First-principles data

We ran HSEsol on a gold substitutional on magnesium (14-fold site) in Al2Mg6Ba (space group P4/mmm) (8.33% Au) and found that its density of states within about 0.4 eV of the Fermi energy is 0.380 states/eV per atom.